Within PBEsol, MnB2 in P6/mmm is found to have a theoretical E_gap of 0.00 eV. Experiment gives it a band gap of 0 eV (a metal, no gap).

fresnoite-type Ba2VSi2O8 was studied in HSE06, where its theoretical E_gap equals 4.13 eV.

orthorhombic BeSiN2 in Pna21 was studied in HSE06, where its theoretical E_gap equals 6.50 eV.

Within HSE06, Rb2TeSe2 in Cmc21 is found to have a theoretical E_gap of 1.46 eV.

Within QSGW, NaInTe2 in I4/mcm, No. 140 is found to have a theoretical E_gap of 1.97 eV.

Gd2O2Te in I4/mmm was studied in HSE06, where its theoretical E_gap equals 2.00 eV.

barytocalcite Ba0.5Ca0.5CO3 was studied in r²SCAN, where its theoretical E_gap equals 5.40 eV.

Hf2CoCuGe2 in Pmc21 (no spin) was studied in r²SCAN, where its theoretical E_gap equals 0.00 eV.